Formula & Symmetry & Case & Method & Result \\
\hline
trigonal Sc$_5$Li$_4$Po$_6$Te$_4$ & P$\bar{3}$m1, no. 164 & - & r²SCAN+rVV10 & crystallographic density D$_x$ 6.40 g/cm3; energy relative to competing phases 18 meV atom⁻¹; cohesion energy 3.93 eV/atom; electronic density of states at the Fermi level N(E$_F$) 0.15 per eV per atom \\
PdGa5 & I4/mcm & - & r2SCAN meta-GGA & crystallographic density D$_x$ 7.35 g/cm3; energy relative to competing phases 11 meV atom⁻¹; cohesion energy 3.27 eV/atom; electronic density of states at the Fermi level N(E$_F$) 0.20 per eV per atom \\
CsCu3S2 & P-3m1 & - & HSE06 hybrid DFT & computed direct band gap 2.87 eV \\
cubic IrBa & Pm$\bar{3}$m, no. 221 & - & DFT (PBE) & crystallographic density D$_x$ 10.20 g/cm3; cohesion energy 4.18 eV/atom; electronic density of states at the Fermi level N(E$_F$) 1.01 per eV per atom \\
monoclinic LaTlI$_4$ & C2/m, no. 12 & - & r²SCAN+rVV10 & atomic volume 46.0 Å³/atom \\
tetragonal Ni$_2$KAs$_2$ & I4/mmm, no. 139 & (001) facet, different cut, spin-unpolarized & DFT (PBE) & E$_{surf}$ 0.48 J m⁻² \\
monoclinic ScCsO$_2$ & P2$_1$/c, no. 14 & - & r2SCAN meta-GGA & formation energy per atom -2.85 eV/atom \\
B-type CoSi$_2$ contact to 2 × 10²⁰ cm⁻³ doped Si with 1/3 monolayer of Al in atomic plane 1 & - & - & DFT (PBEsol) & separation work 3.10 J m⁻²; Fermi level depth in the slab's bands 0.00 eV \\
system with formula (HF)(H$_2$O)(C$_2$H$_5$OH) & - & - & PySCF (PBE-D3) & per-molecule binding energy E$_{bind}$/N 31.2 kJ/mol; nonadditive fraction of the interaction energy 16.8 %; lowest monomer removal energy 52.8 kJ/mol \\
triclinic Ta$_2$Ti$_5$C$_2$N$_6$ & P$\bar{1}$, no. 2 & - & a learned potential, which relaxed it where DFT didn't & V (MLIP-relaxed) 10.29 Å³/atom; MLIP formation energy of the MLIP-relaxed structure -1.371 eV/atom; distance to the convex hull for the structure optimised solely with a machine-learnt potential 95 meV atom⁻¹ \\
trigonal SnLi$_2$Cl$_6$ & P$\bar{3}$1m, no. 162 & - & r²SCAN+rVV10 & crystallographic density D$_x$ 2.85 g/cm3; energy relative to competing phases -47 meV atom⁻¹; cohesion energy 3.27 eV/atom \\
trigonal copper iodide (CuI) & P$\bar{3}$m1, no. 164 & - & HSE06+D3 & magnetization M 0.00 Bohr magnetons per atom \\
W2Os2Pt & Cmcm & - & r2SCAN meta-GGA & atomic volume 14.9 Å³/atom \\
FeCo2Sn3 & Cmmm & - & r2SCAN meta-GGA & crystallographic density D$_x$ 8.39 g/cm3; energy relative to competing phases 131 meV atom⁻¹; cohesion energy 3.93 eV/atom; electronic density of states at the Fermi level N(E$_F$) 0.39 per eV per atom \\
tetragonal ZrMgSc$_2$Sb$_4$ & I4/mmm, no. 139 & - & r2SCAN meta-GGA & formation energy per atom -0.82 eV/atom \\
BaCaCu3 & R-3m & (0001) surface & r2SCAN meta-GGA & E$_{surf}$ 0.29 J m⁻² \\